Calculated properties

With SCAN, we obtain for CaLaAuCu (F4̄3m, #216) an E_f of -0.59 eV per atom.
With AM05, we obtain for CaGa₃Al (I4mm, #107) (remark: doubtful: it includes the strain energy of another functional's geometry) an E_f of -0.34 eV per atom.
With r2SCAN, we obtain for MgAuGaSe3 (Cm) an E_f of -0.72 eV per atom.
Calculations on Sn₂Ge₃Se₂TeS₂ (Cm, #8) with PBEsol yield an E_f of -0.27 eV per atom.
Calculations on Sr₄ZnAu (P4/mmm, #123) with HSE06 yield an E_f of -0.20 eV per atom.
Calculations on BaCa3Ag4Sn4 (C2) with rev-vdW-DF2 (remark: doubtful: it includes the strain energy of another functional's geometry) yield an E_f of -0.47 eV per atom.
Calculations on indium orthotantalate (F4̄3m, #216) with OFR2 yield an E_f of -2.15 eV per atom.
Calculations on Rb₂Au₂Se₃S (Amm2, #38) with r2SCAN yield an E_f of -0.71 eV per atom.
Calculations on Cu3Te2 (P-3m1) with r²SCAN+D4 yield an E_f of 0.01 eV per atom.
Calculations on Mg₃Zn₃GeS₈ (C2/m, #12) with PBEsol yield an E_f of -0.87 eV per atom.
Calculations on KLi₂BP₂ (I4/mmm, #139) with PBEsol yield an E_f of -0.44 eV per atom.
Calculations on YAuS₂ (P2/m, #10) with r2SCAN yield an E_f of -1.44 eV per atom.
Calculations on Ti₂Ru₃AgAl₂ (P4/mmm, #123) with HSE06 yield an E_f of -0.81 eV per atom.
With LDA, we obtain for InAl₃P₂Sb₂ (Cm, #8) (remark: doubtful: it includes the strain energy of another functional's geometry) an E_f of -0.28 eV per atom.
With SOGGA, we obtain for YIn₂Cu₃O₆ (C2/m, #12) (remark: doubtful: it includes the strain energy of another functional's geometry) an E_f of -1.53 eV per atom.
Calculations on Al4N3P (P3m1) with MS1 yield an E_f of -1.05 eV per atom.
With HSE06, we obtain for Ti₂GaSn (I4̄m2, #119) an E_f of -0.41 eV per atom.
Calculations on TlPN₂ (Fd3̄m, #227) with SCAN (remark: doubtful: it includes the strain energy of another functional's geometry) yield an E_f of -0.12 eV per atom.
Calculations on In₄Ga₃AlAs₈ (P4̄m2, #115) with r2SCAN yield an E_f of -0.42 eV per atom.
Calculations on BaMg₄La (F4̄3m, #216) with BEEF-vdW yield an E_f of -0.08 eV per atom.
Calculations on In₃N₂P (I4̄m2, #119) with r²SCAN+D3(BJ) yield an E_f of -0.08 eV per atom.
Calculations on InGeSb₂ (R3̄m, #166) with OFR2 yield an E_f of 0.06 eV per atom.
With optB88-vdW, we obtain for Sn₂Ge₃Se₂Te₃ (R3m, #160) (remark: doubtful: it includes the strain energy of another functional's geometry) an E_f of -0.23 eV per atom.
Calculations on Hf4NiGe (I422) with SCAN yield an E_f of -0.49 eV per atom.
Calculations on SnGeO2 (Pc) with MACE-MPA-0 (machine-learned potential) (remark: doubtful: it includes the strain energy of another functional's geometry) yield an E_f of -1.35 eV per atom.
Calculations on RbHgScF6 (P312) with WC (remark: doubtful: it includes the strain energy of another functional's geometry) yield an E_f of -2.84 eV per atom.
Calculations on Ga₃AlP₃Sb (R3m, #160) with HSE06 yield an E_f of -0.43 eV per atom.
Calculations on ZrPtGa5 (P4/mmm) with PET-OMat-S (machine-learned potential) yield an E_f of -0.49 eV per atom.
Calculations on Ca2ScTaO6 (Fm-3m) with r²SCAN+D3(BJ)-ATM yield an E_f of -3.40 eV per atom.
Calculations on KCaI₂Br (Cmcm, #63) with vdW-DF-C09 yield an E_f of -2.20 eV per atom.
Calculations on BiSbTe2S (P2/m) with r²SCAN+D4 (remark: doubtful: it includes the strain energy of another functional's geometry) yield an E_f of -0.28 eV per atom.
Calculations on ordered Ba₀.₂Sr₀.₈O (C2/m, #12) with PBEsol yield an E_f of -2.75 eV per atom.